Mo2NbSiC4 in P3m1, P3m1 order with 20% unlike pairs
functional: HSE
calculated band gap: 0.0 eV

Al4Pd5Sc in P4/mmm
functional: rev-vdW-DF2
density of states within about 0.2 eV of the Fermi level: 0.430 states/eV per atom

FeRh2Ga3 in P4/mmm
functional: GGA-PBEsol
calculated band gap: 0.0 eV

CuBa in Pnma
functional: AM05
remark: doubtful: it includes the strain energy of another functional's geometry
formation energy: 0.1 eV/atom

ScAl2GaN4 in Cmmm
functional: GGA-PBEsol
volume: 9 Å³/atom

Ni2PdB in Cmcm, -0.5% biaxial strain in the (001) plane
functional: MACE-MPA-0 (machine-learned potential)
volume: 11 Å³/atom

TaFeBa2O6 in P4/mmm, P4/mmm order with 67% unlike pairs
functional: mBEEF
remark: not the ground state; doubtful: it includes the strain energy of another functional's geometry
formation energy: -2.9 eV/atom

Au2PbBaAs2 in P-3m1, on the lattice of BaCaAu2As2
functional: HSE
calculated band gap: 0.0 eV